Calculated properties

According to PBEsol, Sr$_{2}$IrAuIn$_{4}$ (010) [Amm2, #38] (film thickness 4.5 Å) has a work function of 3.26 eV.
According to r²SCAN, neutral H$_{\mathrm{i}}$ in CsNaSe [P4/nmm, #129] (cell size N$_{atoms}$ = 24) has a net spin moment of the cell of 1 μB and a largest spin moment on one atom of 0.339 μB.
At the r²SCAN level, Si$_{\mathrm{Ru}}$ in tetragonal perovskite SrRuO$_{3}$ [I4/mcm, #140] (site fraction 1/8) shows a density of states within about 0.4 eV of the Fermi level of 0.235 states/eV per atom, a spin polarisation near the Fermi level of -78.70 %, a net spin moment of the cell of 14 μB and a largest spin moment on one atom of 1.280 μB.
At the r2SCAN+SOC level, neutral Zn$_{\mathrm{As}}$ (7-fold site) in SrCaZn$_{2}$As$_{3}$ [P$\bar{1}$, #2] (28-atom supercell, referenced to the pure elements) (remark: doubtful: it includes the strain energy of another functional's geometry) shows a formation energy of 2.68 eV.
At the r²SCAN level, a neutral Te vacancy in SrLaTeSe [R3m] (28-atom cell) shows a density of states within about 0.4 eV of the Fermi level of 0.524 states/eV per atom.
At the HSE06 level, Y$_{\mathrm{Yb}}$ (9-fold site) in Yb$_{5}$Ag$_{3}$ [Fmmm, #69] (site fraction 1/20) (remark: doubtful: it includes the strain energy of another functional's geometry) shows a substitution energy of 0.06 eV.
At the HSE06 level, AgCoTe$_{2}$ [R$\bar{3}$m, #166] shows a density of states within about 0.4 eV of the Fermi level of 0.180 states/eV per atom.
According to LDA, RhPdBi$_{4}$ (101) [P4/mmm, #123] (film thickness 11.6 Å) (remark: doubtful: the k-mesh, or the interpolation on it, may be too coarse) has a density of states within about 0.2 eV of the Fermi level of 0.506 states/eV per atom.